DFT results

| Formula | Space group | Case | Theory | Remark | γ_surf [J/m2] |
|---|---|---|---|---|---|
| monoclinic SrCo₂F₆ | Cm, No. 8 | (20-1) facet | r2SCAN meta-GGA | may be polar | 0.56 |
| trigonal InAl₃Te₆ | P3₁, No. 144 | (10-11) facet | r2SCAN meta-GGA | - | 0.35 |